Q: What does r²SCAN+rVV10 give for ordered MgIn0.25Ga0.75SbSe (space group Pm, No. 6)?
A: The G is 22 GPa and the Young's modulus E is 57 GPa.

Q: What does r2SCAN meta-GGA give for the (211) surface of CsAuGe2Cl6 (space group Pa-3)?
A: The surface formation energy is 0.1 J m-2.